Q: What does MS2 give for Ti<sub>3</sub>AlCo<sub>4</sub> (Im-3m) (remark: doubtful: it includes the strain energy of another functional's geometry)?
A: The alloy formation enthalpy from the Pm-3m parent compounds TiCo and AlCo is -22.88 meV per atom.

Task: estimate the MS2 result for TiAl<sub>3</sub>Co<sub>4</sub> (Im-3m) (remark: doubtful: it includes the strain energy of another functional's geometry).
Answer: alloy formation enthalpy from the Pm-3m parent compounds TiCo and AlCo 7.482 meV per atom